DFT results

When an O atom (neighbours Zn at 1.98 Å (which has 4 O), In at 2.10 Å (4 O), Zn at 2.11 Å (4 O), In at 2.17 Å (5 O); 2.49 Å from the defect) at an O vacancy (charge +2; the missing O was bonded to 1 In, 1 Ga and 1 Zn; nearest metals Ga at 2.1 Å, In at 2.5 Å, Zn at 2.5 Å, In at 3.3 Å and Ga at 3.4 Å) in amorphous InGaZnO4 of low density (4.75 g/cm³) is calculated with r²SCAN ΔSCF (remark: not checked against measurements; a learned potential made the glass; without the cell's charged background, about 0.2 eV higher per unit of positive charge), the O 1s binding energy relative to the average for oxygen in the defect-free film is 0.52 eV.